formula, space group, case, functional, remark, substitutional energy [eV]
YRu₄P₂, P4₂/mnm, "Os on the Ru site (Os_Ru), 1 in 16", SevenNet-l3i5 (machine-learned potential), -, 0.25
BaNi₂Ge, P6₃/mmc, "Sn on the Ge site (Sn_Ge), 1 in 8", r²SCAN, -, 0.46
TiSnSe₄, P-3m1, "Ga on the Sn site (Ga_Sn), 1 in 8", rVV10, -, 0.17
orthorhombic PdSe₂, -, "Hf on the Pd site (Hf_Pd), 1 in 8", MS1, doubtful: it includes the strain energy of another functional's geometry, -1.38